At the phonons alone in PBEsol, at 300 K level, Sr4Pt4SiP3 (R3) shows an electron MFP at 300 K of 1.8 nm.
According to phonons alone in PBEsol, at 300 K, SnSrP (P4/nmm, No. 129) has an electron MFP at 300 K of 7.6 nm.